compound; space group; system; functional; energy in RPBE above the lower structure in its try's report [meV per atom]
CuSe; P63mc, No. 186; compare: structure; RPBE against the same structure relaxed again; 31
InLi2; P6/mmm, No. 191; compare: structure; RPBE against the same structure; 23
Ca3O6W; P21/c, No. 14; compare: structure; RPBE against the same structure relaxed again; 35
alpha-TiO; C2/m; compare: structure; RPBE against the same structure relaxed again; 29
NaCl-type SSc; -; compare: structure; RPBE against the same structure relaxed again; 19